[transition-state theory on r2SCAN+rVV10] a-SiO2 (4.1 OH/nm²), reaction OH* + BuPO3H2 → O2P(OH)Bu* + H2O (BuPO3H2 = butylphosphonic acid), 1.45 nm² cell, gas at 10 Pa (remark: this method missed its lab check on sticking probabilities; one patch of a glass that a learned potential made; the slab has a lower form): kB T² d ln k/dT for the reaction from the adsorbed state at 250 °C = 0.97 eV, log10(ν / s⁻¹) of the reaction out of the adsorbed state at 250 °C = 12.1, log k (base 10, k in s⁻¹) for the surface reaction from the adsorbed state at 250 °C = 2.7, log10(k_−1/s⁻¹) for the reverse step at 250 °C = 4.6, log10 of the reaction probability at 250 °C = -3.1
[transition-state theory on HSE06-D3(BJ)//r2SCAN+rVV10] a-Al2O3 (7.2 OH/nm²), reaction O-H* + SiPh(OMe)3 → O-SiPh(OMe)2* + MeOH (SiPh(OMe)3 = trimethoxy(phenyl)silane), 2.22 nm² cell, gas at 10 Pa (remark: r2SCAN+rVV10 missed its lab check on sticking probabilities; a higher saddle may lie on the way; a lower path may exist; an unconfirmed saddle; one patch of a glass that a learned potential made; the saddle may be that of another motion; the slab has a lower form; with estimated vibrations): kB T² d ln k/dT for the reaction from the adsorbed state at 250 °C = 0.28 eV, log k (base 10, k in s⁻¹) for the surface reaction from the adsorbed state at 250 °C = 10.4, log10(k_−1/s⁻¹) for the reverse step at 250 °C = 9.0, log10 of the reaction probability at 250 °C = 0.0
[transition-state theory on HSE06-D3(BJ)//r2SCAN+rVV10] a-HfO2 (6.7 OH/nm²), reaction [C4H4N]* + HfCl4 → Cl* + [C4H4N]HfCl3 at a full inhibitor layer of pyrrole (bound by pyrrole + OH* → C4H4N* + H2O; 3.3 per nm²), 1.19 nm² cell, gas at 10 Pa (remark: not checked against measurements; from a constrained structure, not a true saddle; one patch of a glass that a learned potential made; the products lie above the transition state; with estimated vibrations): kB T² d ln k/dT for the reaction from the adsorbed state at 250 °C = 0.51 eV, log k (base 10, k in s⁻¹) for the surface reaction from the adsorbed state at 250 °C = 8.2, log10 of the reaction probability at 250 °C = -0.2
[transition-state theory on optB88-vdW//r2SCAN+rVV10] bare Ru(0001) surface, reaction HfCl4 → HfCl3* + Cl* at a full inhibitor layer of aniline (bound by aniline → C6H6N* + ½ H2; 1.9 per nm²), 1.57 nm² cell, gas at 10 Pa (remark: not checked against measurements; with estimated vibrations): kB T² d ln k/dT for the reaction from the adsorbed state at 250 °C = 0.06 eV, log k (base 10, k in s⁻¹) for the surface reaction from the adsorbed state at 250 °C = 12.5, log10(k_−1/s⁻¹) for the reverse step at 250 °C = 10.6, log10 of the site-normalized forward reaction rate in s⁻¹ at 250 °C, treating the reaction as irreversible = 4.1
[transition-state theory on HSE06-D3(BJ)//r2SCAN+rVV10] a-Si3N4 surface bearing 4.3 NH2 groups and 4.3 NH groups per nm², reaction N-H* + HfCp(NMe2)3 → N-Hf(C5H5)(NMe2)2* + HNMe2 (HfCp(NMe2)3 = (cyclopentadienyl)tris(dimethylamido)hafnium) at a full inhibitor layer of 2,2,6,6-tetramethyl-3,5-heptanedione (enol) (bound by Hthd + NH2* → C11H19O2* + NH3; 1.7 per nm²), less one molecule per cell,, 1.16 nm² cell, gas at 10 Pa (remark: not checked against measurements; its edge-sharing tetrahedra may be unusually reactive; one patch of a glass that a learned potential made; the reference layer relaxed to a lower form; the slab has a lower form; with estimated vibrations): kB T² d ln k/dT for the reaction from the adsorbed state at 250 °C = 0.92 eV, log k (base 10, k in s⁻¹) for the surface reaction from the adsorbed state at 250 °C = 1.5, log10(k_−1/s⁻¹) for the reverse step at 250 °C = 10.1, log10 of the reaction probability at 250 °C = -9.2
[transition-state theory on r2SCAN+rVV10] bare W(110) surface, reaction Mo(PhEt)2 → C16H19Mo* + H* (by C-H scission; Mo(PhEt)2 = bis(ethylbenzene)molybdenum) at a full inhibitor layer of ethanol (bound by EtOH → C2H5O* + ½ H2; 6.7 per nm²), 1.48 nm² cell, gas at 10 Pa (remark: not checked against measurements; an unconfirmed saddle; with estimated vibrations): kB T² d ln k/dT for the reaction from the adsorbed state at 250 °C = 2.05 eV, log10(ν / s⁻¹) of the reaction out of the adsorbed state at 250 °C = 11.6, log k (base 10, k in s⁻¹) for the surface reaction from the adsorbed state at 250 °C = -8.1, log10(k_−1/s⁻¹) for the reverse step at 250 °C = 3.2, log10 of the reaction probability at 250 °C = -20.7